Simulation summary

α-cristobalite SiO2 (101) with silanol number αOH = 4.9 nm⁻² (single silanols), surface O atom (bonded to Si, and to Si of the adsorbate; 0.3 Å below the adsorbate-free surface's top heavy atom) beside the adsorbed product of the step O-Si(nPr)Cl2* + H → O-SiCl2* + C3H8 (earlier: Si(nPr)Cl3 binds at O-H and loses Cl as HCl), θ = 0.61 nm⁻²
functional: HSE06 ΔSCF on r2SCAN+rVV10 geometries
remark: its lab check passed, but had no case like this; the product may have lower forms
BE(O 1s) relative to E_vac of the surface prior to adsorption (single-line experimental calibration): 538.23 eV
O 1s core-level shift with respect to the substrate line: 0.28 eV

amorphous Al2O3 with 7.2 OH per nm², surface O atom (bonded to 2 Al; 4.9 Å below the adsorbate-free surface's top heavy atom) beside reacted W(NtBu)2(NMe2)2 (turned into C12H31N4W (with H from the slab, on O)), coverage 0.45 per nm²
functional: PBEsol ΔSCF on r2SCAN+rVV10 geometries
remark: its lab check passed, but had no case like this; one small patch, and a learned potential made the glass; the surface is metastable, as it has a lower form; other products may be lower
BE(O 1s) relative to E_vac of the surface prior to adsorption (single-line experimental calibration): 534.67 eV
O 1s core-level shift with respect to the substrate line: -1.37 eV

hydroxylated bixbyite Y2O3(111) surface with 3.1 bridging OH groups per nm², surface O atom (bonded to H and 3 Y; 0.1 Å below the surface's top heavy atom; one of 3 alike)
functional: r2SCAN ΔSCF on r2SCAN+rVV10 geometries
remark: its lab check passed, but had no case like this
O 1s binding energy (referenced to the vacuum level, calibrated to one measured line): 535.96 eV
O 1s core-level shift with respect to the substrate line: 3.07 eV
O 1s CLS in the initial-state approximation, relative to the substrate peak: 1.69 eV
core-hole screening contribution to the O 1s BE shift relative to the substrate signal: 1.38 eV

a-HfO2 (6.7 OH/nm²), O atom (in C5H9O2; bonded to C, and to Hf of the surface; one of 2 alike) of reacted tBuCOOH (split into C5H9O2 (on Hf) and H (on O)), θ = 0.84 nm⁻²
functional: PBEsol ΔSCF on r2SCAN+rVV10 geometries
remark: its lab check passed, but had no case like this; one small patch, and a learned potential made the glass; other products may be lower
BE(O 1s) relative to E_vac of the surface prior to adsorption (single-line experimental calibration): 536.25 eV
O 1s core-level shift with respect to the substrate line: 1.73 eV

bare Ir(111), O atom (bonded to 3 Ir of the surface) of reacted O3 (split into O2 (on Ir) and O (on Ir)), coverage 0.98 per nm²
functional: PBEsol ΔSCF on r2SCAN+rVV10 geometries
remark: other products may be lower
O 1s XPS peak position on a Fermi-referenced binding-energy scale calibrated with one measured line: 530.52 eV

Si(100)-(2×1), with one F on each dimer atom, O atom (in C5H13AlO; bonded to C and Al, and to Si of the surface) of reacted AlMe2(OiPr) (turned into C5H13AlFO (with F from the slab, on Si)), coverage 0.85 per nm²
functional: r2SCAN ΔSCF on r2SCAN+rVV10 geometries
remark: its lab check passed, but had no case like this; other products may be lower
BE(O 1s) relative to E_vac of the surface prior to adsorption (single-line experimental calibration): 538.66 eV

CoSi2(111) (bare, Si-Co-Si termination), O atom (in C4CoO4; bonded to C; O-C 1.15 Å; one of 6 alike) of reacted Co2(CO)8 (split into 2 × C4CoO4 (on Co and Si)), θ = 0.91 nm⁻²
functional: r2SCAN ΔSCF on r2SCAN+rVV10 geometries
remark: its lab check passed, but had no case like this; other products may be lower
O 1s XPS peak position on a Fermi-referenced binding-energy scale calibrated with one measured line: 532.62 eV

monoclinic HfO2(010) sandwiched between TiN(001) electrodes, O atom (bonded to 2 Hf at 1.95 to 1.97 Å with an angle of 108°; 2.7 Å from the defect's centre; 4.3 Å into the monoclinic HfO2(010) from the electrode's outer plane) at interstitial O (2.1 Å into the monoclinic HfO2(010) from the electrode's outer plane) in a stack
functional: PBEsol ΔSCF on r2SCAN geometries
remark: atoms' shifts narrowly missed their lab check; one small model of the interface; the stack has a lower, rebuilt form; includes a wider rearrangement of the stack; atoms move off their sites; the oxide's binding energies are probably too high
Fermi-level-referenced O 1s binding energy (calibrated with one measured line): 530.18 eV

C-type (bixbyite) In2O3(111) without adsorbates, O atom (in ClMoO2; bonded to Mo, and to In of the surface; one of 2 alike) of the adsorbed product of the step MoO2Cl2 → MoO2Cl* + Cl*, θ = 0.56 nm⁻²
functional: r2SCAN ΔSCF on r2SCAN+rVV10 geometries
remark: its lab check passed, but had no case like this; the product may have lower forms
BE(O 1s) relative to E_vac of the surface prior to adsorption (single-line experimental calibration): 536.49 eV
O 1s core-level shift with respect to the substrate line: 1.55 eV
O 1s CLS in the initial-state approximation, relative to the substrate peak: 1.30 eV
core-hole screening contribution to the O 1s BE shift relative to the substrate signal: 0.25 eV

Mo(110), with half a layer of O in threefold hollows (2×1), O atom (in CHO2; bonded to C, and to Mo of the surface; accepting an H bond from O) of reacted HCOOH (split into CHO2 (on Mo) and H (on O)), coverage 0.89 per nm²
functional: PBEsol ΔSCF on r2SCAN+rVV10 geometries
remark: other products may be lower
O 1s XPS peak position on a Fermi-referenced binding-energy scale calibrated with one measured line: 532.17 eV

bare amorphous InGaZnO4, O atom (bonded to C and Al, and to Zn of the surface) of intact adsorbed AlMe2(OiPr), coverage 0.86 per nm²
functional: HSE06 ΔSCF on r2SCAN+rVV10 geometries
remark: its lab check passed, but had no case like this; one small patch, and a learned potential made the glass
BE(O 1s) relative to E_vac of the surface prior to adsorption (single-line experimental calibration): 537.30 eV
O 1s core-level shift with respect to the substrate line: 1.25 eV